TaCr3Ag2S8 (space group R-3m) by PBEsol+DMFT => max. long-lived d moment (PM state) 3.071 Bohr magnetons, instantaneous d-shell moment (maximum over sites) 3.302 Bohr magnetons
InCuTe2 (space group I-42d) by SOGGA11 => calculated largest E_g near the Fermi energy 0.381 eV, calculated energy separation between the highest filled and lowest empty states 0.381 eV; vs measured: band gap 0.95 eV (chalcopyrite, 298 K)